Formula	Space group	Functional	Result
Ti$_2$Ni$_9$Sb	P4/mmm	r2SCAN	plasma frequency 2.01 eV; rms Fermi velocity 2.21 ×10⁵ m/s; resistivity times mean free path 28.9 ×10⁻¹⁶ Ω m²; lowest plasma frequency 1.52 eV; highest plasma frequency 2.21 eV; resistivity times mean free path along best axis 23.7 ×10⁻¹⁶ Ω m²
Tl$_2$Y$_2$Te$_3$Se	P3m1	r²SCAN+rVV10	mean Bader charge (Tl) 0.52 e; mean Bader charge (Y) 1.88 e; mean Bader charge (Te) -1.17 e; mean Bader charge (Se) -1.29 e
Cs2Ac2PaSe6	C2/m	r²SCAN+rVV10	energy above hull 43 meV/atom; cohesive energy 4.89 eV/atom; density 5.43 g/cm³; formation energy with spin-orbit coupling -1.955 eV/atom
Mg$_2$TaNbN$_4$	P2/m	r2SCAN	colour CIELAB (L*) 47; colour CIELAB (a*) 20; colour CIELAB (b*) -23; colour CIELAB (C*) 31